Computed values

Crystal, Space group, Functional, Strongest IR peak position [cm^-1], Integrated intensity of the strongest infrared absorption band [km/mol], Summed IR intensity ΣI_IR [km/mol], Maximum polar LO phonon wavenumber [cm^-1]
Ga2Te5, Cc, r2SCAN+rVV10 and r2SCAN, 53, 836, 1639, 250